- Ir (Fm-3m, no. 225), Mo solute atom at the (111) surface, Mo adatom in a terrace hcp hollow of the unreconstructed stepped (332) surface, 12.5 Å terraces separated by close-packed B steps with triangular microfacets, one adatom per 8.1 Å of step: DFT (PBEsol) vertical distance above the unrelaxed terrace plane 1.67 Å, d_min(Mo-Ir) 2.35 Å